r²SCAN on HSE06 geometries gives the Ga_Si-Sn_Si complex in diamond cubic Si (charge 0, spin 1/2, about C3v symmetry, nucleus: Si with 4 Si at 2.35 to 2.36 Å, 7.74 Å from the atom with the most spin, mean of 3 alike) (remark: probably depends on the cell's size; the isotropic part lacks core polarization) a ²⁹Si Fermi contact term of -4.00 MHz and a ²⁹Si dipolar hyperfine coupling T (A∥ = a_iso + 2T) of -1.67 MHz.